DFT results

r2SCAN on HSE06 geometries run on wurtzite gallium nitride, N interstitial (Nᵢ), charge 0, spin 1/2, about Cs symmetry, nucleus: Ga with 4 N at 1.88 to 1.94 Å, 1.88 Å from the atom with the most spin finished: quadrupole coupling eQVzz/h of ⁶⁹Ga = 20.9 MHz, net spin on the atom (in its Voronoi cell) = -0.005 electrons